Calculated properties

* vacancy-compensated Be-doped Hf0.5Zr0.5O2 in the antipolar Pbca structure, 3.12% Be on cation sites, 1.56% V_O on O sites, clamped to the polar phase's (111) plane at -2% biaxial strain, in its own lowest orientation, one quasi-random Zr16Hf15BeO63 cell: DFT-PBEsol (remark: not checked against measurements) energy above the polar Pca2_1 film -13.3 meV per formula unit
* ordered Hf0.5Zr0.5O2 (Pc), Mg_Hf-W_Hf associate, polar orthorhombic phase, Hf and Zr in alternate (001) planes, charge -1, spin 1/2, about C1 symmetry, nucleus: O with 1 W at 1.95 Å, 1 Zr at 2.21 Å and 1 Hf at 2.24 Å, 1.95 Å from the atom with the most spin: r2SCAN on HSE06 geometries CQ(¹⁷O) 3.64 MHz, net unpaired spin inside the atomic Voronoi polyhedron 0.061 electrons
* cobalt metal (Co) (Fm-3m), (221) slab, unreconstructed, vicinal to (111): DFT-PBEsol (remark: not checked against measurements) work function 4.7 eV; vs expt.: Co (fcc, Fm-3m): work function 5 eV
* HBr adsorbed on Al-terminated Al3Ta(110) precovered with 7.2 Br per nm², 1.4 nm² cell: rev-vdW-DF2 (remark: this method missed its lab check on clean surfaces; the surface itself rearranges; the layer has a lower arrangement that the search missed; may include a further rebuilding of the surface) chemisorption or physisorption energy (negative if bound) -0.24 eV, coverage-induced change in adsorption energy from the clean surface (positive if weaker) 0.07 eV
* non-crystalline In-Ga oxide of metal composition In:Ga = 2:1, O atom (neighbours Ga at 1.91 Å (which has 4 O), Ga at 1.97 Å (5 O), In at 2.23 Å (5 O), In at 2.26 Å (5 O); 2.9 Å from the defect) at an O vacancy (charge +2; the missing O was bonded to 2 In and 1 Ga; nearest metals Ga at 1.8 Å, In at 2.5 Å, In at 2.6 Å, In at 2.9 Å and In at 3.4 Å), 1 eV broadening, energy scale calibrated to ZnO's measured peak: LAK with a full core hole on r2SCAN geometries (remark: such values missed their lab check; a learned potential made the glass; includes a lasting rearrangement of the glass) E_onset (O K-edge, σ = 0.25 Mb) 532.18 eV, O K-edge XAS centroid (528–548 eV) 538.88 eV, O K-edge XANES peak energy (peak 1 of 4) 534.5 eV, O K-edge absorption peak energy (2nd of 4 peaks) 538.8 eV, oxygen K-edge NEXAFS peak position (3rd peak out of 4) 541.1 eV, 4th peak energy in O K-XANES (of 4 peaks) 543.8 eV
* gas-phase dissociation Co(acac)(C4H6)⁺ → Co(C4H6) + acac⁺ (rearranged), acac: acetylacetonato, ligand: butadiene: ωB97M-V//ωB97X-D3(BJ) (remark: not checked against measurements; a ground state's spin is unsure) fragmentation energy at 0 K 6.23 eV
* acac adsorbed on Al-terminated θ-CuAl2(001) precovered with 8.2 O per nm², 1.83 nm² cell, acac: acetylacetonate: rev-vdW-DF2 (remark: the surface itself rearranges; the layer rearranges into a lower form than its reference; the layer has a lower arrangement that the search missed; the search may have missed a lower arrangement of the layer) smallest bond length between O of the adsorbate and Al of the surface 1.74 Å, smallest bond length between C of the adsorbate and Al of the surface 2.10 Å, longest C–C bond in the adsorbed species 1.54 Å, d_max(C-O) within the adsorbate 1.41 Å
* (110) surface of tungsten carrying 0.9 I per nm² on the terrace, etch step *W + *I → WI(g) (the W is an adatom, and takes I from the terrace), 1.13 nm² cell: RPBE//r2SCAN+rVV10 (remark: not checked against measurements; a higher saddle may lie on the way; the saddle may be that of another motion) forward activation energy 0.41 eV, backward barrier from the adsorbed product state 0.26 eV
* monoclinic ZrO2 (P21/c), interstitial C, net spin 0 μB at charge +2 and 1 μB at charge +1: r2SCAN + one-dimensional multiphonon theory with HSE06 coupling (remark: one charge is never the lowest (negative U); from an extrapolated curve; other routes probably dominate; depends on where the coupling is taken; such values missed their lab check badly, and real capture can be far faster) direct multiphonon electron capture cross-section at 300 K, charge state +2 2.8e-15 cm²
* the gas-phase abstraction RhH(CO)4 + O → Rh(CO)4 + OH: transition-state theory with Eckart tunneling on PBE0-D3(BJ)//ωB97X-D3(BJ) (remark: not checked against measurements; a lower saddle may exist; overstated, as the saddle lies below the reactants) log10 of the high-pressure-limit rate constant (cm³ molecule⁻¹ s⁻¹) at 100 °C -10.2, log10 of the high-pressure-limit rate constant (cm³ molecule⁻¹ s⁻¹) at 200 °C -10.4, log10 of the high-pressure-limit rate constant (cm³ molecule⁻¹ s⁻¹) at 300 °C -10.5, log10 of the high-pressure-limit rate constant (cm³ molecule⁻¹ s⁻¹) at 400 °C -10.5
* Q³ α-cristobalite SiO2(101) surface (4.9 SiOH nm⁻²), band of the bend of CH bonded to two C and Hf (mixed with the C-C stretch of CH bonded to two C and Hf; the 2nd highest in wavenumber of 5 such; 4 modes per cell) at the reacting site after the step O-H* + Hf(MeCp)2Me(OMe) → O-Hf(MeCp)2(OMe)* + CH4, 1.6 nm² cell: DFT-PBEsol (remark: not checked against measurements; another conformer than in r2SCAN+rVV10; the product may have lower forms; rough, from few k-points) IR band intensity per simulation cell (sum over both field directions parallel to the surface) 21 km/mol
* hafnium(III) nitride (HfN) (Fm-3m), Cr_Hf: PBEsol on r2SCAN geometries Cr site moment, m(Cr) 2.12 μB
* amorphous phase of In-Ga-Zn-O with 1:2:1 cation stoichiometry, O atom (neighbours Ga at 1.95 Å (which has 4 O), Ga at 1.95 Å (4 O), In at 2.25 Å (5 O), Zn at 2.32 Å (4 O); 1.58 Å from the defect) at an O vacancy (charge +2; the missing O was bonded to 1 In, 1 Ga and 1 Zn; nearest metals Ga at 1.9 Å, Zn at 2.1 Å, In at 3.0 Å, In at 3.1 Å and In at 3.4 Å), 1 eV broadening, energy scale calibrated to ZnO's measured peak: r2SCAN with half a core hole (remark: not checked against measurements; a learned potential made the glass; the structure isn't a minimum in HSE06; includes a lasting rearrangement of the glass) O K-edge absorption intensity at the top of peak 1 of 3 (as a cross section) 1.41 Mb, oxygen K-edge photoabsorption cross section at peak 2 of 3 1.10 Mb, O K-edge XANES intensity at the top of peak 3 of 3 (as a cross section) 0.53 Mb
* amorphous In-Ga oxide (In:Ga = 1:1), O atom (of a hydroxyl; neighbours Ga at 1.87 Å (which has 4 O), In at 2.16 Å (5 O); H at 0.996 Å; 1.0 Å from the defect) at interstitial H (charge +1; as a hydroxyl; nearest metals Ga at 2.3 Å, Ga at 2.5 Å, In at 2.7 Å, In at 2.8 Å and Ga at 3.3 Å), 1 eV broadening, energy scale calibrated to ZnO's measured peak: LAK with a full core hole on r2SCAN geometries (remark: such values missed their lab check; a learned potential made the glass; includes a lasting rearrangement of the glass) E_onset (O K-edge, σ = 0.25 Mb) 533.52 eV, O K-edge XAS centroid (528–548 eV) 539.65 eV, O K-edge XANES peak energy (peak 1 of 3) 536.2 eV, O K-edge absorption peak energy (2nd of 3 peaks) 539.9 eV, oxygen K-edge NEXAFS peak position (3rd peak out of 3) 544.9 eV
* ceric oxide (CeO2) (Fm-3m), fluorite-type structure, in tension along [100], other stresses relaxed: DFT-PBEsol (remark: past the first instability in r2SCAN) tensile Cauchy stress σ at a strain of 52.5% 75.5 GPa, tensile Cauchy stress σ at a strain of 55% 74.9 GPa, tensile Cauchy stress σ at a strain of 57.5% 73.8 GPa
* hydroxylated wurtzite ZnO(10-10), with 3.0 terminal OH, 3.0 bridging OH and 3.0 H2O per nm², surface O atom (bonded to Zn, and to W of the adsorbate; 0.2 Å above the adsorbate-free surface's top heavy atom) beside the adsorbed product of the step O-H* + WF6 → O-WF5* + HF, coverage 0.75 per nm²: r2SCAN ΔSCF on r2SCAN+rVV10 geometries (remark: its lab check passed, but had no case like this; the product may have lower forms; less sure, as electrons probably drifted into a level that the hole pulls down) O 1s core ionization energy (relative to the vacuum level of the surface with no adsorbate, calibrated using one experimental peak) 536.60 eV, EB(O 1s) − EB(substrate O 1s) 1.65 eV, O 1s final-state shift vs. the substrate line 0.50 eV
* hexagonal gallium mononitride, Ca_Ga-Ge_Ga associate, charge +1, spin 1/2, about C1 symmetry, nucleus: Ga with 4 N at 1.93 to 1.95 Å, 3.37 Å from the atom with the most spin: hybrid DFT (HSE06) ⁶⁹Ga nuclear quadrupole coupling eQV_zz/h -3.97 MHz, asymmetry of the EFG tensor 0.37, net unpaired spin inside the atomic Voronoi polyhedron -0.002 electrons, site-projected net spin of s character (PAW sphere) -0.001 electrons, local p-channel spin population (PAW-sphere projection) -0.001 electrons
* [Ba(HO2)(OH)(H2O)5] in aqueous solution, capped trigonal prismatic, singlet, ligand bound by 1 OH, protonated at coordinated O; ligand, in any protonation state: peroxide: ωB97M-V/SMD//B3LYP-D4 with 12 explicit outer waters (remark: a species may have a lower form) net IAO charge on the outer-sphere waters -0.08 e
* Ge(111) with one H on each top Ge atom, etch step (*Ge)GeBr3 + H(g) → *Ge• + GeHBr3(g) (H• breaking the last Ge-Ge back bond), 1.25 nm² cell: rev-vdW-DF2//r2SCAN+rVV10 (remark: r2SCAN+rVV10 missed its lab check on barriers; no saddle was found; semilocal DFT tends to lower or remove radicals' barriers) largest cumulative energy rise from any state to a later one on the reaction and desorption pathway 0.37 eV
* wurtzite beryllium monoxide (P63mc), C_Be, charge -2, C relaxed off the site, like an interstitial beside a vacancy, no free-carrier scattering, 1e20 defects/cm³, averaged over directions: r2SCAN + T-matrix and Boltzmann transport (remark: this method missed its lab check on dopants that give free carriers; the defect's scattering is probably a little low) κL (300 K, defect IFC perturbation only) 122 W/m-K
* V_O+2H complex in a-GaZnO (Ga:Zn = 1:5), mean over sites: hybrid DFT (HSE06) (remark: a learned potential made the glass; not checked against measurements) lowest single-jump barrier, M–H → M′–H, charge 0 0.79 eV, lowest single-step Ea (2 M–H → M–H + O–H, q = 0) 1.76 eV, lowest energy barrier for two metal-bonded hydrogen atoms to combine into H2 in a single hop (charge state 0) 2.08 eV
* bare Cu(100), surface Cu atom (bonded to 8 Cu, and to N of the adsorbate; 0.2 Å above the adsorbate-free surface's top heavy atom; one of 3 alike) beside the adsorbed product of the step Ti(NMe2)4 → Ti(NMe2)3* + NMe2*, coverage 0.99 per nm²: PBEsol ΔSCF on r2SCAN+rVV10 geometries (remark: its lab check passed, but had no case like this; the product may have lower forms) Cu 2p3/2 binding energy (referenced to the Fermi level, calibrated to one measured line) 932.40 eV, EB(Cu 2p3/2) − EB(substrate Cu 2p3/2) -0.42 eV
* (-111) surface of monoclinic HfO2, originally clean, then dosed with 3.1 HF per nm², recoil ejection of HfF from the surface, kick along the outward normal to the group HfF as a whole, which has 5 Hf-O bonds to the surface and whose Hf lies 2.23 Å below the highest atom, 1.31 nm² cell at 0 K, one trajectory after a recoil of 25.49 eV, the departing fragment being the kicked atoms with any ligands that hung on them, less any that have broken away: r2SCAN molecular dynamics M_frag (atomic spheres) at 97.3 fs 0.00 μB, M_frag (atomic spheres) at 119.8 fs 0.00 μB, M_frag (atomic spheres) at 143.8 fs 0.00 μB, M_frag (atomic spheres) at 172.3 fs 0.00 μB, M_frag (atomic spheres) at 202.3 fs 0.00 μB, M_frag (atomic spheres) at 239.8 fs 0.00 μB
* amorphous In-Ga-Zn oxide (In:Ga:Zn = 3:2:1), O atom (bonded to 2 Ga and 1 Zn; 3.62 Å from the defect) at an O vacancy (charge +2; the missing O was bonded to 2 In, 1 Ga and 1 Zn; nearest metals In at 2.3 Å, In at 2.3 Å, Ga at 2.3 Å, Zn at 2.4 Å and Ga at 3.6 Å): DFT (r2SCAN) (remark: such values missed their lab check; a learned potential made the glass; includes a lasting rearrangement of the glass) C_Q(¹⁷O) 4.49 MHz, asymmetry ηQ of the quadrupole coupling tensor 0.41
* a free-standing (-111) film of 6 cation layers cut from monoclinic (P21/c) Hf0.5Zr0.5O2, Hf and Zr in alternate planes, bare, doped with 2 In for Hf and 1 O vacancy per 44 Å² cell, dopants in the middle layers: one-shot HSE06 on r2SCAN+rVV10 orbitals and geometries (remark: not checked against measurements) doping energy per In atom, bixbyite In2O3 source and m-HfO2 sink 0.981 eV per In
* non-crystalline Ga-Zn oxide of metal composition Ga:Zn = 5:1, O atom (neighbours Ga at 1.82 Å (which has 4 O), Ga at 1.85 Å (4 O), Zn at 2.05 Å (5 O)), defect-free, quenched sample 2, 1 eV broadening, energy scale calibrated to ZnO's measured peak: r2SCAN with a full core hole (remark: not checked against measurements; a learned potential made the glass) O K-edge absorption intensity at the top of peak 1 of 2 (as a cross section) 1.36 Mb, oxygen K-edge photoabsorption cross section at peak 2 of 2 0.42 Mb
* decomposition step of surface-bound cyclic CH2CH2CH2CHCH to cyclic CH2CH2CHCHCH plus adsorbed H on Ir(100): harmonic transition-state theory on RPBE//rev-vdW-DF2 200 °C forward rate constant, log10(k/s⁻¹) 8.3, 300 °C forward rate constant, log10(k/s⁻¹) 9.1, 400 °C forward rate constant, log10(k/s⁻¹) 9.7, common logarithm of the rate constant of the back reaction in s⁻¹ per site, at 300 °C and unit coverages 6.3, reactive sticking coefficient at 300 °C (log10) -4.0
* H-capped 4H-SiC(0001), reaction Cl(g) + H* → HCl(g) (abstraction by a radical) at a surface Si atom, 0.98 nm² cell: r2SCAN+rVV10 shift in the cell's dipole toward the vacuum after the step and purge of any gaseous product, referenced to the pre-step surface -0.02 e Å
* CH3 on Al-terminated γ-TiAl(110) with 7.3 Br nm⁻² preadsorbed, 1.37 nm² cell: rev-vdW-DF2 (remark: this method missed its lab check on clean surfaces; the surface itself rearranges; an adsorbed state may be short-lived; the layer has a lower arrangement that the search missed; may include a further rebuilding of the surface) chemisorption or physisorption energy (negative if bound) -2.31 eV
* gaseous NbEtF4, name: ethyltetrafluoroniobium: CCSD(T)//ωB97X-D3(BJ) (remark: not checked against measurements) vertical ionisation energy (VIE) 10.83 eV, adiabatic IP 9.41 eV, vertical electron affinity (VEA) 0.94 eV, adiabatic electron affinity EA_ad 1.66 eV, E(neutral) − E(anion) at the anion's equilibrium geometry 2.15 eV
* reaction Ti(CH3CH(CH3)O)* → Ti(CH3C(CH3)O)* + H* on Si/Ti-terminated C54-TiSi2(131) (axes a < b < c): harmonic transition-state theory on rev-vdW-DF2 (remark: this method missed its lab check on barriers) 200 °C forward rate constant, log10(k/s⁻¹) 4.1, 300 °C forward rate constant, log10(k/s⁻¹) 5.6, 400 °C forward rate constant, log10(k/s⁻¹) 6.7, common logarithm of the rate constant of the back reaction in s⁻¹ per site, at 300 °C and unit coverages 7.7
* a-HfO2 on a-In2O3, Hf atom (bonded to 6 O at 2.01 to 2.60 Å; 2.4 Å from the defect's centre; 0.6 Å into the amorphous HfO2 from the interface) at an O vacancy (charge +2; at the interface) in a stack: PBEsol ΔSCF on HSE06 geometries (remark: atoms' shifts narrowly missed their lab check; one small model of the interface; includes a wider rearrangement of the stack; the frozen core made Hf's shifts 21% too large in test molecules) ΔBE(Hf 4f) vs. the interior mean of defect-free amorphous HfO2 0.30 eV, initial-state Hf 4f CLS vs. the mean line of the defect-free a-HfO2 interior 0.38 eV, final-state shift ΔEFS(Hf 4f) vs. the mean line inside a-HfO2 without the defect -0.08 eV